Relaxed structures from a DFT study of TiAl (P4/mmm); L10 structure, in compression along [100]

They can include metastable forms, forms that only their symmetry keeps from distorting, and reference structures, such as a clean host or a free molecule. Many lattices were held, and may come from another functional.

The crystal (TiAl), relaxed in r2SCAN with its compressive strain held at 0.8% and its other strains free:
{"group": "Cmmm", "cell": {"a": 3.943, "b": 3.986, "c": 4.073}, "sites": [["Al", "2c", 0, 0.5, 0.5], ["Ti", "2a", 0, 0, 0]]}

The crystal (TiAl), relaxed in r2SCAN with its compressive strain held at 2% and its other strains free:
{"group": "Cmmm", "cell": {"a": 3.896, "b": 4.002, "c": 4.091}, "sites": [["Al", "2c", 0, 0.5, 0.5], ["Ti", "2a", 0, 0, 0]]}

The crystal (TiAl), relaxed in r2SCAN with its compressive strain held at 4% and its other strains free:
{"group": "Cmmm", "cell": {"a": 3.816, "b": 4.031, "c": 4.125}, "sites": [["Al", "2c", 0, 0.5, 0.5], ["Ti", "2a", 0, 0, 0]]}

The crystal (TiAl), relaxed in r2SCAN with its compressive strain held at 6% and its other strains free:
{"group": "Cmmm", "cell": {"a": 3.737, "b": 4.06, "c": 4.162}, "sites": [["Al", "2c", 0, 0.5, 0.5], ["Ti", "2a", 0, 0, 0]]}

The crystal (TiAl), relaxed in r2SCAN with its compressive strain held at 8% and its other strains free:
{"group": "Cmmm", "cell": {"a": 3.657, "b": 4.089, "c": 4.202}, "sites": [["Al", "2c", 0, 0.5, 0.5], ["Ti", "2a", 0, 0, 0]]}

The crystal (TiAl), relaxed in r2SCAN with its compressive strain held at 10% and its other strains free:
{"group": "Cmmm", "cell": {"a": 3.578, "b": 4.123, "c": 4.245}, "sites": [["Al", "2c", 0, 0.5, 0.5], ["Ti", "2a", 0, 0, 0]]}

The crystal (TiAl), relaxed in r2SCAN with its compressive strain held at 12% and its other strains free:
{"group": "Cmmm", "cell": {"a": 3.498, "b": 4.158, "c": 4.294}, "sites": [["Al", "2c", 0, 0.5, 0.5], ["Ti", "2a", 0, 0, 0]]}

The crystal (TiAl), relaxed in r2SCAN with its compressive strain held at 16% and its other strains free:
{"group": "Cmmm", "cell": {"a": 3.339, "b": 4.239, "c": 4.414}, "sites": [["Al", "2c", 0, 0.5, 0.5], ["Ti", "2a", 0, 0, 0]]}

The crystal (TiAl), relaxed in r2SCAN with its compressive strain held at 14% and its other strains free:
{"group": "Cmmm", "cell": {"a": 3.419, "b": 4.194, "c": 4.353}, "sites": [["Al", "2c", 0, 0.5, 0.5], ["Ti", "2a", 0, 0, 0]]}

The crystal (TiAl), relaxed in PBEsol with its compressive strain held at 0.8% and its other strains free:
{"group": "Cmmm", "cell": {"a": 3.923, "b": 3.967, "c": 4.051}, "sites": [["Al", "2c", 0, 0.5, 0.5], ["Ti", "2a", 0, 0, 0]]}

The crystal (TiAl), relaxed in PBEsol with its compressive strain held at 2% and its other strains free:
{"group": "Cmmm", "cell": {"a": 3.876, "b": 3.985, "c": 4.07}, "sites": [["Al", "2c", 0, 0.5, 0.5], ["Ti", "2a", 0, 0, 0]]}

The crystal (TiAl), relaxed in PBEsol with its compressive strain held at 4% and its other strains free:
{"group": "Cmmm", "cell": {"a": 3.797, "b": 4.015, "c": 4.104}, "sites": [["Al", "2c", 0, 0.5, 0.5], ["Ti", "2a", 0, 0, 0]]}

The crystal (TiAl), relaxed in PBEsol with its compressive strain held at 6% and its other strains free:
{"group": "Cmmm", "cell": {"a": 3.717, "b": 4.044, "c": 4.142}, "sites": [["Al", "2c", 0, 0.5, 0.5], ["Ti", "2a", 0, 0, 0]]}

The crystal (TiAl), relaxed in PBEsol with its compressive strain held at 8% and its other strains free:
{"group": "Cmmm", "cell": {"a": 3.638, "b": 4.074, "c": 4.181}, "sites": [["Al", "2c", 0, 0.5, 0.5], ["Ti", "2a", 0, 0, 0]]}

The crystal (TiAl), relaxed in PBEsol with its compressive strain held at 10% and its other strains free:
{"group": "Cmmm", "cell": {"a": 3.559, "b": 4.108, "c": 4.227}, "sites": [["Al", "2c", 0, 0.5, 0.5], ["Ti", "2a", 0, 0, 0]]}

The crystal (TiAl), relaxed in PBEsol with its compressive strain held at 12% and its other strains free:
{"group": "Cmmm", "cell": {"a": 3.48, "b": 4.142, "c": 4.277}, "sites": [["Al", "2c", 0, 0.5, 0.5], ["Ti", "2a", 0, 0, 0]]}

The crystal (TiAl), relaxed in PBEsol with its compressive strain held at 16% and its other strains free:
{"group": "Cmmm", "cell": {"a": 3.322, "b": 4.227, "c": 4.395}, "sites": [["Al", "2c", 0, 0.5, 0.5], ["Ti", "2a", 0, 0, 0]]}

The crystal (TiAl), relaxed in PBEsol with its compressive strain held at 14% and its other strains free:
{"group": "Cmmm", "cell": {"a": 3.401, "b": 4.18, "c": 4.336}, "sites": [["Al", "2c", 0, 0.5, 0.5], ["Ti", "2a", 0, 0, 0]]}

The crystal (TiAl), relaxed in PBEsol with its compressive strain held at 18% and its other strains free:
{"group": "Cmmm", "cell": {"a": 3.243, "b": 4.298, "c": 4.458}, "sites": [["Al", "2c", 0, 0.5, 0.5], ["Ti", "2a", 0, 0, 0]]}

The crystal (TiAl), relaxed in RPBE with its compressive strain held at 0.8% and its other strains free:
{"group": "Cmmm", "cell": {"a": 3.992, "b": 4.035, "c": 4.115}, "sites": [["Al", "2c", 0, 0.5, 0.5], ["Ti", "2a", 0, 0, 0]]}

The crystal (TiAl), relaxed in RPBE with its compressive strain held at 2% and its other strains free:
{"group": "Cmmm", "cell": {"a": 3.943, "b": 4.053, "c": 4.133}, "sites": [["Al", "2c", 0, 0.5, 0.5], ["Ti", "2a", 0, 0, 0]]}

The crystal (TiAl), relaxed in RPBE with its compressive strain held at 4% and its other strains free:
{"group": "Cmmm", "cell": {"a": 3.863, "b": 4.083, "c": 4.168}, "sites": [["Al", "2c", 0, 0.5, 0.5], ["Ti", "2a", 0, 0, 0]]}

The crystal (TiAl), relaxed in RPBE with its compressive strain held at 6% and its other strains free:
{"group": "Cmmm", "cell": {"a": 3.782, "b": 4.113, "c": 4.204}, "sites": [["Al", "2c", 0, 0.5, 0.5], ["Ti", "2a", 0, 0, 0]]}

The crystal (TiAl), relaxed in RPBE with its compressive strain held at 8% and its other strains free:
{"group": "Cmmm", "cell": {"a": 3.702, "b": 4.144, "c": 4.244}, "sites": [["Al", "2c", 0, 0.5, 0.5], ["Ti", "2a", 0, 0, 0]]}

The crystal (TiAl), relaxed in RPBE with its compressive strain held at 10% and its other strains free:
{"group": "Cmmm", "cell": {"a": 3.621, "b": 4.178, "c": 4.288}, "sites": [["Al", "2c", 0, 0.5, 0.5], ["Ti", "2a", 0, 0, 0]]}

The crystal (TiAl), relaxed in RPBE with its compressive strain held at 12% and its other strains free:
{"group": "Cmmm", "cell": {"a": 3.541, "b": 4.214, "c": 4.338}, "sites": [["Al", "2c", 0, 0.5, 0.5], ["Ti", "2a", 0, 0, 0]]}

The crystal (TiAl), relaxed in RPBE with its compressive strain held at 16% and its other strains free:
{"group": "Cmmm", "cell": {"a": 3.38, "b": 4.304, "c": 4.457}, "sites": [["Al", "2c", 0, 0.5, 0.5], ["Ti", "2a", 0, 0, 0]]}

The crystal (TiAl), relaxed in RPBE with its compressive strain held at 14% and its other strains free:
{"group": "Cmmm", "cell": {"a": 3.46, "b": 4.254, "c": 4.397}, "sites": [["Al", "2c", 0, 0.5, 0.5], ["Ti", "2a", 0, 0, 0]]}
